Calculated properties

crystal  space group  system  functional  calculated minimum direct band gap [eV]
Pb4S3Se (010) surface  P21/m  film 4.2 angstroms in thickness  HISS+SOC  2.304